First-principles data

With GGA-PBEsol, we obtain for randomly distributed Si vacancies in hexagonal tantalum disilicide (TaSi$_{2}$) in P6$_{2}$22, no. 180 (concentration 18% on the silicon sublattice, 12.2 per 100 sites overall) a minimum Ta–Ta nearest-neighbor distance of 2.90 Å, a minimum interatomic distance r$_{min}$ for Ta-Si pairs of 2.50 Å and a minimum Si–Si nearest-neighbor distance of 2.37 Å.